Simulation summary

We ran GGA-PBEsol on MnAg<sub>3</sub> in Cmmm (remark: not the ground state) and found that its enthalpy of formation is 0.22 eV/atom.
When MnP-type iridium monosilicide in Pnma is calculated with PET-OMat-S (machine-learned potential), the enthalpy of formation is -0.69 eV/atom. Measurements on it find a formation enthalpy of -128 kJ/mol (298 K).